{"compound": "orthorhombic InSnF3", "space_group": "Cmc21", "method": "r2SCAN+rVV10", "electron band mass [mₑ]": 0.60}
{"compound": "orthorhombic BaPbGa4O8", "space_group": "Imm2", "method": "DFT-r2SCAN", "energy above the hull (EAH) [meV atom⁻¹]": 20, "cohesive energy E_c [eV/atom]": 4.93, "calculated density [g/cc]": 6.01, "SOC-corrected formation energy [eV/atom]": -2.120}